Calculated properties

Compound, Case, Method, Remark, Activation energy from the adsorbed state [eV], ΔE_TS (vs. separated reactants) [eV], Reverse barrier from the adsorbed products [eV], Overall energy barrier including desorption (largest rise from any state to a subsequent one) [eV]
(101)-oriented alpha-cristobalite SiO₂ with a silanol number of 4.9 OH/nm2 (all single silanols), "reaction Ge-O-H* + SiCl4 → Ge-O-SiCl3* + HCl (next cycle's ligand exchange; following O-H* + GeCl4 → O-GeCl3* + HCl and then O-GeCl3* + H2O → O-GeCl2(OH)* + HCl and then O-GeCl2(OH)* + H2O → O-GeCl(OH)2* + HCl and then O-GeCl(OH)2* + H2O → O-Ge(OH)3* + HCl; the grafted Ge is bonded to one O of the surface), lateral cell size 1.63 nm²", HSE06-D3(BJ)//r²SCAN+rVV10 with a ωB97M-V cluster correction, r2SCAN+rVV10 missed its lab check on barriers; a lower path may exist, 0.83, 0.35, 1.16, 0.83